{"formula": "Hf₃Pb₂CaO₉", "sg": "Cmmm, No. 65", "case": "under 4.5 GPa", "xc": "vdW-DF-cx", "electron effective mass [electron masses]": 0.56}
{"formula": "ZrKRbCl₆", "sg": "I4̄, No. 82", "xc": "LAK", "remark": "doubtful", "electron effective mass [electron masses]": 2.41}
{"formula": "V₂LiNaSe₃S", "sg": "C2/m, No. 12", "case": "biaxially strained by +1.5% in the (001) plane", "xc": "HSE06", "electron effective mass [electron masses]": 0.56}
{"formula": "Al₂LuYO₆", "sg": "P3̄m1, No. 164", "xc": "PBEsol", "electron effective mass [electron masses]": 0.38}
{"formula": "C₇H₈O₂Te", "sg": "P1̄, No. 2", "case": "under 2 GPa", "xc": "rVV10", "electron effective mass [electron masses]": 1.71}
{"formula": "Cd2Sn3ZnO6", "sg": "P4mm", "xc": "r2SCAN", "electron effective mass [electron masses]": 0.35}
{"formula": "cubic TaCsO₃", "xc": "r2SCAN+SOC", "electron effective mass [electron masses]": 0.42}
{"formula": "AgPS₃", "sg": "Immm, No. 71", "xc": "PBEsol", "remark": "doubtful: it relaxed to a cell whose proportions differ from the given one's by over 8%", "electron effective mass [electron masses]": 0.52}
{"formula": "C₁₄H₁₂Cl₆Si₂", "sg": "P1̄, No. 2", "case": "biaxially strained by +1% in the (001) plane", "xc": "rVV10", "electron effective mass [electron masses]": 2.06}
{"formula": "InAlTeSe2", "sg": "Cm", "case": "on the lattice of InAlTeS2", "xc": "HSE06+D3(BJ)", "electron effective mass [electron masses]": 0.16}
{"formula": "Rh₃Li₂NaS₆", "sg": "R3̄, No. 148", "case": "uniaxially strained by +1.6% along [0001]", "xc": "mTASK", "electron effective mass [electron masses]": 0.66}
{"formula": "naphthalene (C₁₀H₈)", "case": "under 1 GPa", "xc": "LDA", "electron effective mass [electron masses]": 3.14}
{"formula": "PbSrCl₆", "sg": "R3̄m, No. 166", "xc": "mTASK", "electron effective mass [electron masses]": 0.38}
{"formula": "chalcopyrite AlCuSe₂", "sg": "I4̄2d, No. 122", "case": "biaxially strained by -1.5% in the (100) plane", "xc": "PBEsol", "electron effective mass [electron masses]": 0.11}
{"formula": "Mg2LaBiO6", "sg": "R3", "xc": "HSE06", "electron effective mass [electron masses]": 0.55}
{"formula": "C₄H₄N₆Te₅", "sg": "P2₁/c, No. 14", "xc": "r2SCAN+D4", "electron effective mass [electron masses]": 2.86}
{"formula": "ZrNaPO₅", "sg": "C2/c, No. 15", "case": "biaxially strained by +2.4% in the (001) plane", "xc": "r2SCAN", "remark": "doubtful", "electron effective mass [electron masses]": 1.55}
{"formula": "LiRb₂AsF₆", "sg": "Fm3̄m, No. 225", "case": "uniaxially strained by -2.4% along [001]", "xc": "PBEsol", "remark": "doubtful", "electron effective mass [electron masses]": 1.37}
{"formula": "InSiTe₃", "case": "nanosheet, in-plane εxx = εyy = -1.5%", "xc": "GLLB-SC", "electron effective mass [electron masses]": 0.35}
{"formula": "Cu₂SiSeS₂", "sg": "Cc, No. 9", "xc": "PBEsol", "electron effective mass [electron masses]": 0.16}
{"formula": "AlAg₂NaCl₆", "sg": "R3, No. 146", "xc": "LDA", "electron effective mass [electron masses]": 0.31}
{"formula": "GaNCl", "sg": "C2/m", "xc": "MVS", "electron effective mass [electron masses]": 0.63}
{"formula": "Li₂RbBrCl₂", "sg": "Immm, No. 71", "case": "uniaxially strained by +0.8% along [010]", "xc": "PBEsol", "electron effective mass [electron masses]": 0.39}
{"formula": "InO", "sg": "P4₁2₁2, No. 92", "xc": "LDA", "electron effective mass [electron masses]": 0.67}
{"formula": "cubic perovskite ZrBaO₃", "xc": "HSE06", "electron effective mass [electron masses]": 0.49}
{"formula": "C₁₃H₁₀N₄O₅", "sg": "C2, No. 5", "xc": "rVV10", "remark": "doubtful", "electron effective mass [electron masses]": 3.79}
{"formula": "V₂CuO₆", "sg": "P1̄, No. 2", "case": "uniaxially strained by -1% along [001]", "xc": "r2SCAN", "remark": "doubtful", "electron effective mass [electron masses]": 3.50}
{"formula": "Al₂AuS₃I", "sg": "Cm, No. 8", "xc": "PBEsol", "electron effective mass [electron masses]": 0.20}
{"formula": "2H-WSe₂", "sg": "P6₃/mmc, No. 194", "case": "shear strain of +3.38% between the [112̄0] and [11̄00] directions", "xc": "LDA", "remark": "doubtful", "electron effective mass [electron masses]": 0.50}
{"formula": "AgHS", "sg": "Pmc2₁, No. 26", "xc": "PBEsol+D3(BJ)", "electron effective mass [electron masses]": 0.33}
{"formula": "In₂ZnSe₄", "sg": "P4̄2m, No. 111", "xc": "PBEsol", "electron effective mass [electron masses]": 0.11}
{"formula": "CaPb₂B₆O₁₂", "sg": "R3̄, No. 148", "case": "biaxially strained by -2.25% in the (0001) plane", "xc": "LDA", "electron effective mass [electron masses]": 2.20}